Calculated properties

cubic perovskite lead metastannate (#221) | DFT-LDA | electron band mass 0.24 mₑ
trigonal MgCdTe2 (#156), at 4 GPa | optB88-vdW | computed Eg 1.61 eV
tetragonal MgSnO2 (#129) | PBEsol+D3(BJ) (remark: doubtful: it includes the strain energy of another functional's geometry) | heat of formation -1.96 eV/atom
orthorhombic Ga3Al2N2Sb3 (#44) | GGA-PBEsol | DOS near EF (about ±0.2 eV) 0.154 states/eV per atom